DFT results

compound, symmetry, case, theory, remark, electron effective mass m* [m_e], measured
monoclinic zirconium titanate (ZrTiO4), P21/m, external pressure of 15 GPa, DFT-PBEsol, -, 1.73, -
orthorhombic Ga2PAs, Pmn21, -, DFT-PBEsol, -, 0.16, -
monoclinic CrMoO6 (chromium molybdenum oxide), Pm, -, LDA+U, doubtful, 1.38, -
Li3PbGaTe4, P-43m, -, DFT-PBEsol, doubtful, 0.26, -
monoclinic SnSi5Ge6, Cm, -, DFT-PBEsol, doubtful: the gap is so narrow that the bands may be inverted, 0.28, -
tetragonal TaSbO5, I4mm, -, DFT-PBEsol, -, 0.98, -
orthorhombic Pb2HfTiO6 (lead hafnium titanium oxide), Pmm2, -, PBEsol+U, -, 0.30, -
monoclinic Si5GeN8, Cc, "-2.4% [100] uniaxial strain, lateral dimensions fixed", DFT-PBEsol, -, 0.53, -
27R-silicon carbide, -, "(0001) in-plane biaxial strain of +3%, no out-of-plane cell relaxation", DFT (LDA), -, 0.37, unstrained SiC (phase not stated): electron mass = 0.6 m_e (mean value)
rhombohedral CdMgC2S6, R-3, +0.5% (0001) biaxial strain, DFT-PBE, -, 0.51, -
trigonal selenium (Se), P3121, +1.5% (0001) biaxial strain, r2SCAN+rVV10, -, 0.23, -
monoclinic Si2GeN4, P21/m, -, DFT-PBE, -, 0.42, -
monoclinic Cs4SnTeS3, Cc, -, DFT (LDA), -, 0.42, -
orthorhombic LiBiTi2O6 (lithium bismuth titanium oxide), Pmm2, -, DFT-PBE, doubtful, 1.42, -
SnSb2O6, R3, -, DFT (LDA), -, 1.32, -
monoclinic InAl3N4 (indium aluminum nitride), Cm, "+3% [010] uniaxial strain, lateral dimensions fixed", DFT-PBEsol, -, 0.22, -
trigonal Te2MoO9, P-3m1, external pressure of 6 GPa, DFT-PBEsol, -, 0.26, -
LaPbAlZrO6, F-43m, -, DFT (LDA), -, 0.68, -
orthorhombic TaNbO5 (tantalum niobium oxide), Pmm2, -, DFT-PBEsol, -, 0.61, -
Mg2SiGeO6, Cm, -, vdW-DF-cx, -, 0.36, -
Ba3B2As4, P212121, -, DFT-r2SCAN, doubtful, 0.78, -
trigonal Mg4SSe2Te, P3m1, -, DFT-PBE, -, 0.22, -
monoclinic hafnium titanate (HfTiO4), Pc, -, revPBE, -, 2.06, -
alpha-rhombohedral boron, -, -0.8% (10-10) biaxial strain, DFT (LDA), -, 2.05, "unstrained B (β-rhombohedral, R-3m): electron mass = 4.5 m_e"